## Pb2SnSSe2 [P3m1], (11-20) surface, 8.6 Å film
PW91 results
electron affinity: 3.53 eV

## scandium aluminate(11-20) surface [R3c, rhombohedral], 10.1 Å thin film
PBEsol results
electron affinity: 2.79 eV

## CuPt-ordered InAs<sub>0.5</sub>Sb<sub>0.5</sub>(11-20) surface, 6.7 Å thin film
PBEsol results
electron affinity: 4.54 eV

## boron nitride [P-6m2, hexagonal], atomically thin sheet, 2 layers thick
PBE0@PBE results
remark: doubtful
electron affinity: 0.65 eV
experimental value: BN (cubic, F-43m): electron affinity -0.3 eV

## KO<sub>3</sub>Br, (11-20)-cut slab, ~12 Å thick, outermost O replaced by Se
PBE0@PBE results
electron affinity: 2.77 eV

## zinc silicon nitride(11-20) surface [R3m, rhombohedral], 9.2 Å thin film
vdW-DF-cx results
electron affinity: 4.14 eV

## ordered Hf<sub>0.5</sub>Ti<sub>0.5</sub>O<sub>2</sub>(001) surface [P2/c, monoclinic], 7.6 Å thin film
r2SCAN+D3(BJ)-ATM results
electron affinity: 3.97 eV

## InGa<sub>2</sub>P<sub>3</sub>(010) surface [Imm2, orthorhombic], 11.8 Å thin film
PBEsol results
electron affinity: 4.47 eV

## chalcopyrite zinc germanium arsenide(110) surface, 4.1 Å thin film
PBE results
electron affinity: 4.36 eV
experimental value: ZnGeAs2 (chalcopyrite, I-42d): electron affinity 4.2 eV

## ScCu<sub>3</sub>In<sub>2</sub>O<sub>6</sub>(010) surface [C2/m, monoclinic], 14.8 Å thin film
PBEsol results
electron affinity: 3.70 eV

## α-lithium gallium oxide(11-20) surface, 8.7 Å thin film
WC results
electron affinity: 3.37 eV

## copper gallium disulfide(11-20) surface [P3m1, trigonal], 3.7 Å thin film
PBEsol results
electron affinity: 3.51 eV

## germanium-I(111) surface, 13.1 Å slab, dangling bonds saturated with H
PBEsol results
electron affinity: 4.06 eV

## w-aluminum nitride(10-10) surface, 13.5 Å thin film
revTPSS results
electron affinity: 2.74 eV
experimental value: AlN (P63mc): electron affinity 1.9 eV

## barium zinc fluoride(010) surface [Cmc2<sub>1</sub>, orthorhombic], 21.8 Å thin film
B3LYP results
electron affinity: 1.74 eV

## BiSbTe<sub>3</sub> [C2/m, monoclinic], atomically thin sheet, 1L
HSE06@PBE results
electron affinity: 4.14 eV

## HfSSe [C2/m], sheet, 3 layers
PBEsol results
electron affinity: 5.23 eV

## ZnBi<sub>2</sub>Te<sub>4</sub> [R-3m, rhombohedral], atomically thin sheet, 2 layers thick
PW91 results
electron affinity: 4.47 eV

## tantalum arsenide(100) surface [I4<sub>1</sub>md, tetragonal], 3.5 Å thin film
PBE results
electron affinity: 4.78 eV

## ordered Ga<sub>0.5</sub>Al<sub>0.5</sub>As<sub>0.75</sub>Sb<sub>0.25</sub>(11-20) surface [R3m, rhombohedral], 8.3 Å thin film
LDA results
electron affinity: 4.13 eV

## PbHfS<sub>3</sub>(010) surface [Pnma, orthorhombic], 3.8 Å thin film
PBE results
electron affinity: 4.10 eV

## Na<sub>5</sub>SrCaP<sub>3</sub>(100) surface [I-4m2, tetragonal], 9.9 Å thin film
PBE results
electron affinity: 2.30 eV

## chalcopyrite magnesium silicon nitride(110) surface, 6.5 Å thin film
HSE06@PBE results
electron affinity: 2.58 eV

## Li<sub>3</sub>Ga<sub>2</sub>AlO<sub>6</sub>(010) surface [C2/m, monoclinic], 13.0 Å thin film
PBEsol results
electron affinity: 3.02 eV

## InGa2As3 [Imm2], (100) surface, 6.1 Å film
PBE results
electron affinity: 4.37 eV

## indium monotelluride [R3m, rhombohedral], atomically thin sheet, 1L
LDA results
electron affinity: 3.89 eV

## ordered Ga<sub>0.6</sub>Al<sub>0.4</sub>P(11-20) surface [R3m, rhombohedral], 5.8 Å thin film
PBE results
electron affinity: 5.01 eV

## MoSeTe [P63mc], sheet, 2 layers
r2SCAN results
remark: doubtful
electron affinity: 3.42 eV

## ordered In<sub>0.5</sub>Ga<sub>0.5</sub>Se [R3m, rhombohedral], atomically thin sheet, 4 layers thick
PBE+D3(BJ) results
remark: doubtful
electron affinity: 4.41 eV

## wurtzite cadmium telluride(10-10) surface [P6<sub>3</sub>mc, hexagonal], 16.2 Å thin film
HSE06@PBE results
electron affinity: 4.04 eV
experimental value: CdTe (cubic, F-43m): electron affinity 4.28 eV

## ordered InTe<sub>0.5</sub>Se<sub>0.5</sub> [R3m, rhombohedral], atomically thin sheet, 1L
HSE06@PBE results
remark: doubtful
electron affinity: 3.92 eV

## ordered ZnS<sub>0.6</sub>Se<sub>0.4</sub>(11-20) surface [R3m, rhombohedral], 3.9 Å thin film
PBEsol results
electron affinity: 3.21 eV